DFT results

transition-state theory on rev-vdW-DF2//r²SCAN+rVV10 gives H2O adsorbed on a full inhibitor layer of trimethoxy(propyl)silane (bound by Si(nPr)(OMe)3 + H* → SiC5H13O2* + CH4O; 2.8 per nm²) on amorphous SiO2 with 4.1 OH/nm² (1.45 nm² cell) (remark: r2SCAN+rVV10 missed its lab check on layers' densities and losses; one patch of a glass that a learned potential made; the slab has a lower form) a log10 of the rate constant of molecular desorption in s⁻¹ (150 °C) of 12.7.